| crystal | case | theory | remark | result |
|---|---|---|---|---|
| amorphous InGaZnO_x (In/Ga/Zn molar ratio 1/3/2) | 96 O atoms, quenched sample no. 3, free of defects | r²SCAN | not checked against measurements; a learned potential made the glass | site-to-site standard deviation of the initial-state oxygen 1s core-level shift 0.34 eV; most negative O 1s core-level binding-energy shift from the average (initial-state approximation) -0.83 eV; largest positive deviation of the initial-state O 1s core-electron binding energy (CEBE) from its mean over the atoms 0.83 eV |
| SiO2/GaN(1-100) | mean line of the regular O atoms inside the amorphous SiO2 in a stack | PBEsol on HSE06 geometries | one small model of the interface | SD of the initial-state O 1s CLS over atomic sites 0.16 eV |
| amorphous InGaZnO_x (In/Ga/Zn molar ratio 2/1/1) | 99 O atoms, quenched sample no. 5, free of defects | r²SCAN | not checked against measurements; a learned potential made the glass | site-to-site standard deviation of the initial-state oxygen 1s core-level shift 0.36 eV; most negative O 1s core-level binding-energy shift from the average (initial-state approximation) -0.84 eV; largest positive deviation of the initial-state O 1s core-electron binding energy (CEBE) from its mean over the atoms 0.77 eV |
| HfO2 (orthorhombic, (100) orientation) on Al2O3 (amorphous) | mean line of the regular O atoms inside the amorphous Al2O3 in a stack | PBEsol on HSE06 geometries | one small model of the interface | SD of the initial-state O 1s CLS over atomic sites 0.40 eV |
| HfO2/SiO2 on strained Si0.75Ge0.25(001) with the in-plane lattice constant of Si | mean line of the regular O atoms inside the amorphous SiO2 on the channel's lower face in a stack | PBEsol on HSE06 geometries | one small model of the interface; the alloy is an ordered stand-in | SD of the initial-state O 1s CLS over atomic sites 0.33 eV |
| HfO2/Ge(001) | mean line of the regular O atoms inside the amorphous HfO2 in a stack | PBEsol on HSE06 geometries | one small model of the interface | SD of the initial-state O 1s CLS over atomic sites 0.22 eV |
| amorphous ternary oxide containing indium and gallium in a mole ratio of 1 to 1 | 108 O atoms, quenched sample no. 3, free of defects | r²SCAN | not checked against measurements; a learned potential made the glass | site-to-site standard deviation of the initial-state oxygen 1s core-level shift 0.31 eV; most negative O 1s core-level binding-energy shift from the average (initial-state approximation) -0.81 eV; largest positive deviation of the initial-state O 1s core-electron binding energy (CEBE) from its mean over the atoms 0.81 eV |
| amorphous InGaZnO_x (In/Ga/Zn molar ratio 3/1/1) | 98 O atoms, quenched sample no. 3, free of defects | r²SCAN | not checked against measurements; a learned potential made the glass | site-to-site standard deviation of the initial-state oxygen 1s core-level shift 0.33 eV; most negative O 1s core-level binding-energy shift from the average (initial-state approximation) -0.61 eV; largest positive deviation of the initial-state O 1s core-electron binding energy (CEBE) from its mean over the atoms 0.94 eV |